Calculated properties

* monoclinic AlCuCo (P2_1/m, No. 11), neutral Cu on the Co site, 24-atom cell, from the pure elements: r²SCAN formation energy E_f 0.1 eV